DFT results

Q: What does rev-vdW-DF2 give for SiBr4 on the Si-terminated (10-12) surface of TaSi2 (remark: this method missed its lab check on binding energies)?
A: The adsorption free energy in the harmonic approximation at 200 °C and 10 Pa is 0.76 eV, the adsorption free energy in the harmonic approximation at 300 °C and 10 Pa is 1.01 eV and the adsorption free energy in the harmonic approximation at 400 °C and 10 Pa is 1.26 eV.

Task: estimate the ωB97M-V//ωB97X-D3(BJ) result for the gas-phase dissociative ionization e⁻ + InCl2(OtBu) → InCl2 + OtBu⁺ (rearranged) + 2 e⁻ (remark: not checked against measurements).
Answer: thermodynamic threshold (T = 0 K) 8.87 eV

Task: estimate the transition-state theory on rev-vdW-DF2//r2SCAN+rVV10 result for the reaction MeSH → SMe* + H* (by S-H scission; MeSH = methanethiol) on clean Ru(0001) (1.01 nm² cell, gas at 10 Pa) (remark: this method missed its lab check on sticking probabilities).
Answer: k_B T² d ln k/dT for the reaction from the adsorbed state at 250 °C 0.14 eV, log10 of the rate constant from the adsorbed state in s⁻¹ at 250 °C 11.2, log10 of the back-reaction rate constant in s⁻¹ at 250 °C -2.2 and log10 of the reactive sticking coefficient at 250 °C 0.0

Q: What does ωB97M-V//ωB97X-D3(BJ) give for the gas-phase reaction CFClBrI⁻ → CFClBr⁻ + I (remark: not checked against measurements)?
A: The dissociation energy at 0 K is 1.22 eV.

Q: What does PBEsol + dilute-defect thermodynamics give for orthorhombic SiZr in No. 63 (0.2 at.% excess Si) (remark: the same calculation in r2SCAN missed its lab check on diffusion in compounds)?
A: The effective activation energy of Si vacancy diffusion along the c axis at 300 °C (formation + migration) is 4.64 eV, the effective activation energy for diffusion along c via the Zr antisite-vacancy pair at 300 °C (formation + migration) is 12.83 eV, the Q_eff for c-axis diffusion via divacancies at 300 °C, E_f + E_m is 6.18 eV and the effective activation energy of Si interstitial diffusion along the c axis at 300 °C (formation + migration) is 4.95 eV.

Task: estimate the HSE06 on r2SCAN geometries result for 4H-SiC (P63mc) doped with phosphorus to 1.3×10²¹ cm⁻³ (2.78% of the silicon sites) (periodic array of neutral dopants, site beside 4 C (quasi-cubic), at the undoped r2SCAN lattice, site symmetry 3m, no spin-orbit coupling) (remark: this method missed its lab check; another form is close in energy, and other methods may prefer it).
Answer: rigid-band electron optical effective mass of the undoped host at equal carrier density 0.433 m_e and bare plasma energy for the same number of electrons in the rigid bands of the undoped host 2.07 eV

Task: estimate the B2GP-PLYP-D3(BJ)//ωB97X-D3(BJ) result for the gas-phase dissociative ionization e⁻ + AlCl2(OMe) → AlCl2 + OCH3⁺ (rearranged) + 2 e⁻ (remark: not checked against measurements).
Answer: thermodynamic threshold (T = 0 K) 12.02 eV

Task: estimate the LAK result for Al in Fm-3m (remark: not checked against measurements).
Answer: resistivity–mean free path product, constant-λ approximation 5.42 ×10⁻¹⁶ Ω m²

Q: What does HSE06 on r2SCAN geometries give for SiC (polytype 4H, P63mc) with 7.6×10²⁰ cm⁻³ of Bi impurities at 1.56% occupancy of the Si sublattice (periodic array of neutral dopants, site beside 4 C (quasi-cubic), at the undoped r2SCAN lattice, site symmetry 3m, no spin-orbit coupling) (remark: not checked against measurements; another form is close in energy, and other methods may prefer it; other states lie between the host-like edges)?
A: The theoretical change in the gap between the host-like VBM and CBM on doping is -0.016 eV and the energy separation of filled and empty bands in the doped crystal at the calculated k-points is 0.008 eV.

Q: What does r²SCAN give for a Zn atom (bonded to 4 O; to 3 O without the defect; 2.08 Å from the defect) at an O vacancy (charge +2; the missing O was bonded to 1 In and 3 Zn; nearest metals Zn at 1.9 Å, Zn at 2.1 Å, In at 2.6 Å, Zn at 2.9 Å and Ga at 3.3 Å) in amorphous InGaZnO4 generated with a cooling rate of 270 K/ps (remark: such values missed their lab check; a learned potential made the glass; includes a lasting rearrangement of the glass)?
A: The C_Q(⁶⁷Zn) is 28.4 MHz and the quadrupolar asymmetry is 0.42.

Task: estimate the ωB97X-D3(BJ) result for gaseous MoCp2(OMe)⁺ (singlet, cation of: bis(cyclopentadienyl)(methoxo)molybdenum).
Answer: length of the shortest bond between central Mo and ligand C 2.272 Å, center-to-ligand d_max(Mo–C) 2.347 Å, Mo–O interatomic distance 1.850 Å, centroid–Mo–centroid angle of the Cp rings 139 degrees, θ_min(Cp–Mo–O) 109 degrees and ∠(Cp–Mo–O)_max 112 degrees

Task: estimate the PBE0-D3(BJ) result for gaseous Fe(dmp)2 (dmp: 3-dimethylaminopropyl) (remark: a ground state's spin is unsure).
Answer: d_Fe-C (central atom-ligand bond) 2.081 Å, d_Fe-N (central atom-ligand bond) 2.250 Å, partial charge on the central Fe from IAO population analysis 1.14 e and central-atom Fe charge from Bader charge analysis 1.10 e